{"formula": "HfSn2O6", "sg": "P-31m", "xc": "DFT (PBEsol)", "remark": "without LO-TO splitting", "highest optical phonon frequency at Γ [1/cm]": 705}
{"formula": "chalcopyrite-type ZnSiP₂", "case": "+1% biaxial strain in the (001) plane", "xc": "r2SCAN meta-GGA", "calculated band-gap energy [eV]": 1.46, "lab value": "unstrained ZnSiP2 (I-42d): band gap 2.13 eV (77 K, pseudodirect or indirect, weak, E perpendicular to c, possibly defect-related, absorption)"}
{"formula": "NbRu₅Al₄", "sg": "P4/mmm", "xc": "HSE06 hybrid DFT", "elastic stiffness coefficient c33 [GPa]": 411.1, "elastic stiffness coefficient c44 [GPa]": 113.2, "Hill-averaged Poisson ratio": 0.269, "isotropic aggregate VP [km/s]": 6.832, "transverse sound velocity vt of the polycrystalline aggregate [km/s]": 3.841, "Debye temperature (elastic) [K]": 531.8}
{"formula": "Ba₂RuAlO₆", "sg": "Fm3̄m", "xc": "optB88-vdW", "remark": "not the ground state", "atomic volume [Å^3/atom]": 12.6}
{"formula": "Zr3TeSe2", "sg": "R32", "xc": "SevenNet-0 (machine-learned potential)", "atomic volume [Å^3/atom]": 21.9}
{"formula": "Ba₂SiF₈", "sg": "C2/m", "xc": "SCAN+rVV10", "atomic volume [Å^3/atom]": 16.1}
{"formula": "Hg₃SSe₂", "sg": "Cmc2₁", "xc": "HSE06 hybrid DFT", "calculated minimum direct band gap [eV]": 0.154}
{"formula": "Pt₂AgAu", "sg": "P2/m", "xc": "SevenNet-0 (machine-learned potential)", "shear modulus (VRH average) [GPa]": 32.67, "VRH-averaged elastic modulus E [GPa]": 92.21, "Hill-averaged Poisson ratio": 0.411, "isotropic aggregate VP [km/s]": 3.537, "transverse sound velocity vt of the polycrystalline aggregate [km/s]": 1.373, "Debye temperature (elastic) [K]": 181.5}
{"formula": "TiV₂Mo", "sg": "Fm3̄m", "xc": "HSE06 hybrid DFT", "D(E) averaged from about 0.2 eV below to about 0.2 eV above EF [states/eV per atom]": 1.405, "mean carrier speed at the Fermi energy [10⁵ m/s]": 4.379}
{"formula": "La₂Zn₂AsSbO₂", "sg": "P4mm", "xc": "AM05", "elastic stiffness coefficient c11 [GPa]": 160.3, "elastic stiffness coefficient c12 [GPa]": 32.86, "elastic stiffness coefficient c13 [GPa]": 41.99, "elastic stiffness coefficient c33 [GPa]": 84.84, "elastic stiffness coefficient c44 [GPa]": -64.71}
{"formula": "SrAl₂C₂", "sg": "P3̄m1", "case": "-0.5% biaxial strain in the (0001) plane", "xc": "r2SCAN meta-GGA", "remark": "without LO-TO splitting", "highest optical phonon frequency at Γ [1/cm]": 582}
{"formula": "Ga₂Al₃P₃As₂", "sg": "Imm2", "case": "at 1 GPa", "xc": "DFT (PBEsol)", "atomic volume [Å^3/atom]": 21.0}
{"formula": "AlLaZnIn₂", "sg": "I4̄m2", "case": "on the lattice of MgLaZnIn2", "xc": "PBEsol+D3(BJ)", "D(E) averaged from about 0.2 eV below to about 0.2 eV above EF [states/eV per atom]": 0.447}
{"formula": "CrB-type YSi", "case": "+1.6% uniaxial strain along [100], other dimensions held", "xc": "DFT-LDA", "D(E) averaged from about 0.2 eV below to about 0.2 eV above EF [states/eV per atom]": 0.524, "mean carrier speed at the Fermi energy [10⁵ m/s]": 4.353, "ΔE vs. the undeformed cell [meV atom⁻¹]": 2.879, "axial stress under uniaxial loading (tensile positive) [GPa]": 2.800}
{"formula": "TeSe₂", "sg": "C2", "case": "-0.75% biaxial strain in the (010) plane", "xc": "rev-vdW-DF2", "atomic volume [Å^3/atom]": 27.7}
{"formula": "SrRhIrGe₂", "sg": "I4̄m2", "xc": "vdW-DF-cx", "D(E) averaged from about 0.2 eV below to about 0.2 eV above EF [states/eV per atom]": 0.280}